Computed values

AsGa (F4̄3m), Ti_Ga at the Ga core of the Lomer edge dislocation, Burgers vector 1/2⟨110⟩, line along ⟨110⟩, glide plane (001), core structure: 5/7 ring, one defect per 16.0 Å of line
functional: r2SCAN meta-GGA
remark: the crystal between the cell's cores is strongly sheared
distance from Ti to its nearest atom (in the bulk, charge 0): 2.51 Å
Löwdin charge of Ti (in the bulk, charge 0): 0.92 e
Hirshfeld moment of Ti (in the bulk, charge 0): 0.88 μB
relaxation volume (in the bulk, charge 0): 5.9 Å³